{"formula": "MgHg6Te7", "sg": "R3m", "case": "+0.8% uniaxial strain along [0001]", "xc": "HISS", "volume [A^3/atom]": 34.5}